- Cd4Se3S (space group Pmn21), interstitial Se: r2SCAN+rVV10 with HSE06 band edges number of unpaired electrons (q = +2) 0.00, number of unpaired electrons (q = +1) 1, number of unpaired electrons (q = 0) 0.00
- zinc-blende ZnO, Cr_{Zn} defect: r2SCAN with HSE06 band edges (remark: further charges may be stable) number of unpaired electrons (q = +2) 2, number of unpaired electrons (q = +1) 3
- monoclinic Mg6SeS5 (space group C2/m), Se_{S} defect, 4g site at (0, 0.33, 0): r2SCAN with HSE06 band edges number of unpaired electrons (q = +1) 1, number of unpaired electrons (q = 0) 0.00
- hexagonal perovskite Ba3MgSb2O9, Al_{Mg} defect: r2SCAN with HSE06 band edges number of unpaired electrons (q = +1) 0.00, number of unpaired electrons (q = 0) 1, number of unpaired electrons (q = -1) 0.00